Computed values

Q: What does DFT (LDA) give for Nb3MoN4 in P-6m2?
A: The DOS within ~0.4 eV of EF is 0.315 states/eV per atom.